At the PBEsol level, Al6NbTi (C2/m) shows a θD from the mean sound velocity of 656.9 K.

At the PBEsol level, Mn2CdHgS3Se (Pm) (remark: not the ground state) shows a θD from the mean sound velocity of 199.0 K and a direction-averaged hole mass mh (harmonic mean) of 0.485 mₑ.